Calculated properties

| Compound | Symmetry | System | Method | Theoretical minimum direct energy gap [eV] | observed |
|---|---|---|---|---|---|
| RbKCa2As2 | P4mm | on the lattice of RbKCa2P2 | evGW0@PBEsol | 2.709 | - |
| CaSiTeO6 | P-6c2 | - | HSE | 5.645 | - |
| AuPS2 | Cm | - | HSE06+D3(BJ) | 1.229 | - |
| Cd2Zn4S3Se3 | P3m1 | - | DD-RSH-CAM | 2.222 | - |
| Ge7Si3 | R3m | - | DFT-LDA | 0.736 | - |
| half-Heusler HfCoBi | F-43m | - | HLE16 | 1.210 | - |
| silicon carbide (SiC) | P-6m2 | at 3 GPa | HSE | 2.657 | SiC (3C, F-43m) at ambient pressure: smallest direct gap = 6.0 eV (298 K) |
| lithium hexahydridoplatinate(IV) (Li2PtH6) | Fm-3m | +1.2% biaxial strain in the (001) plane | optB88-vdW | 4.450 | - |
| HfSn4S10 | C2/m | - | evGW0@PBEsol | 2.127 | - |
| anatase titanium dioxide | - | +1.6% biaxial strain in the (001) plane | WC | 2.352 | unstrained TiO2 (anatase, I41/amd): smallest direct gap = 3.5 eV |
| ringwoodite (magnesium orthosilicate) | - | - | DFT-LDA | 5.096 | Mg2SiO4 (forsterite, Pnma): band gap = 8.7 eV (300 K, normal-incidence specular reflectance) |
| Mg2AsP7 | P1 | - | evGW0@r2SCAN | 1.268 | - |